Simulation summary

Calculations on orthorhombic CdLuCsTe3 (Cmcm) (T/K = 300) with r²SCAN+rVV10 yield a cutoff frequency for 50% of the phonon heat transport in 100 nm grains of 34 cm-1 and a cutoff frequency for 90% of the phonon heat transport in 100 nm grains of 87 cm-1.
Calculations on rhombohedral CrNaSeS (R3m) (T/K = 300) with r2SCAN yield a cutoff frequency for 50% of the phonon heat transport in 100 nm grains of 97 cm-1 and a cutoff frequency for 90% of the phonon heat transport in 100 nm grains of 181 cm-1.
Calculations on tetragonal SnCrPdO6 (P4_2nm) (T/K = 300) with r2SCAN yield a cutoff frequency for 50% of the phonon heat transport in 100 nm grains of 114 cm-1 and a cutoff frequency for 90% of the phonon heat transport in 100 nm grains of 238 cm-1.
Calculations on cubic NiHfGe (F-43m) (T/K = 600) with r2SCAN yield a cutoff frequency for 50% of the phonon heat transport in 100 nm grains of 80 cm-1 and a cutoff frequency for 90% of the phonon heat transport in 100 nm grains of 141 cm-1.
Calculations on orthorhombic Sn4AuK3 (Pmmn) (T/K = 300) with r2SCAN yield a cutoff frequency for 50% of the phonon heat transport in 100 nm grains of 25 cm-1 and a cutoff frequency for 90% of the phonon heat transport in 100 nm grains of 58 cm-1.
Calculations on trigonal CrScTeO6 (P-31c) (T/K = 300) with r²SCAN+U yield a cutoff frequency for 50% of the phonon heat transport in 100 nm grains of 114 cm-1 and a cutoff frequency for 90% of the phonon heat transport in 100 nm grains of 281 cm-1.
With r2SCAN, we obtain for monoclinic SnCa2O2S2 (C2/m) (T/K = 300) a cutoff frequency for 50% of the phonon heat transport in 100 nm grains of 82 cm-1 and a cutoff frequency for 90% of the phonon heat transport in 100 nm grains of 259 cm-1.
With r²SCAN+U, we obtain for tapiolite-(Mn) (Ta2MnO6) (T/K = 600) a cutoff frequency for 50% of the phonon heat transport in 100 nm grains of 83 cm-1 and a cutoff frequency for 90% of the phonon heat transport in 100 nm grains of 296 cm-1.
With r²SCAN+U, we obtain for tetragonal GaGeMoO6 (P4_2nm) (T/K = 600) a cutoff frequency for 50% of the phonon heat transport in 100 nm grains of 120 cm-1 and a cutoff frequency for 90% of the phonon heat transport in 100 nm grains of 279 cm-1.
With r2SCAN, we obtain for cubic Ga2In6PtO8 (Fm-3m) (T/K = 600) a cutoff frequency for 50% of the phonon heat transport in 100 nm grains of 60 cm-1 and a cutoff frequency for 90% of the phonon heat transport in 100 nm grains of 138 cm-1.
With r2SCAN, we obtain for orthorhombic AlSiP3 (Pnma) (T/K = 300) a cutoff frequency for 50% of the phonon heat transport in 100 nm grains of 125 cm-1 and a cutoff frequency for 90% of the phonon heat transport in 100 nm grains of 244 cm-1.
Calculations on Gd2SnI2 (P-3m1) (at 300 K) with r²SCAN+rVV10 yield a cutoff frequency for 50% of the phonon heat transport in 100 nm grains of 45 cm-1 and a cutoff frequency for 90% of the phonon heat transport in 100 nm grains of 109 cm-1.
Calculations on V3Si2O8 (Pc) (at 300 K) with r²SCAN+U yield a cutoff frequency for 50% of the phonon heat transport in 100 nm grains of 113 cm-1 and a cutoff frequency for 90% of the phonon heat transport in 100 nm grains of 253 cm-1.
Calculations on orthorhombic Al2Ba3F12 (Pnnm) (T/K = 300) with r2SCAN yield a cutoff frequency for 50% of the phonon heat transport in 100 nm grains of 43 cm-1 and a cutoff frequency for 90% of the phonon heat transport in 100 nm grains of 310 cm-1.
With r²SCAN+rVV10, we obtain for trigonal Ca2BaP2 (P-3m1) (T/K = 300) a cutoff frequency for 50% of the phonon heat transport in 100 nm grains of 69 cm-1 and a cutoff frequency for 90% of the phonon heat transport in 100 nm grains of 253 cm-1.
Calculations on cubic Cu3Er3Sb4 (I-43d) (T/K = 600) with r2SCAN yield a cutoff frequency for 50% of the phonon heat transport in 100 nm grains of 41 cm-1 and a cutoff frequency for 90% of the phonon heat transport in 100 nm grains of 115 cm-1.
With r2SCAN, we obtain for monoclinic Ca2Si9B36C (Cm) (T/K = 300) a cutoff frequency for 50% of the phonon heat transport in 100 nm grains of 130 cm-1 and a cutoff frequency for 90% of the phonon heat transport in 100 nm grains of 280 cm-1.
With r²SCAN+U, we obtain for orthorhombic NiMg14CaO16 (Pmmm) (T/K = 300) a cutoff frequency for 50% of the phonon heat transport in 100 nm grains of 147 cm-1 and a cutoff frequency for 90% of the phonon heat transport in 100 nm grains of 349 cm-1.
With r2SCAN, we obtain for trigonal AlGaCu2O4 (P-3m1) (T/K = 600) a cutoff frequency for 50% of the phonon heat transport in 100 nm grains of 167 cm-1 and a cutoff frequency for 90% of the phonon heat transport in 100 nm grains of 416 cm-1.
Calculations on Y3Al5S12 (Ia-3d) (at 600 K) with r2SCAN yield a cutoff frequency for 50% of the phonon heat transport in 100 nm grains of 48 cm-1 and a cutoff frequency for 90% of the phonon heat transport in 100 nm grains of 213 cm-1.
With r2SCAN, we obtain for SrZnAs2O7 (P21/c) (at 600 K) a cutoff frequency for 50% of the phonon heat transport in 100 nm grains of 50 cm-1 and a cutoff frequency for 90% of the phonon heat transport in 100 nm grains of 154 cm-1.
With r²SCAN+rVV10, we obtain for orthorhombic TiO7I2 (Cmc2_1) (T/K = 300) a cutoff frequency for 50% of the phonon heat transport in 100 nm grains of 60 cm-1 and a cutoff frequency for 90% of the phonon heat transport in 100 nm grains of 389 cm-1.
Calculations on Ge2TeS2 (Cc) (at 300 K) with r²SCAN+rVV10 yield a cutoff frequency for 50% of the phonon heat transport in 100 nm grains of 26 cm-1 and a cutoff frequency for 90% of the phonon heat transport in 100 nm grains of 109 cm-1.
Calculations on Sr3Mg2Cu2As4 (P-3m1) (at 300 K) with r2SCAN yield a cutoff frequency for 50% of the phonon heat transport in 100 nm grains of 77 cm-1 and a cutoff frequency for 90% of the phonon heat transport in 100 nm grains of 139 cm-1.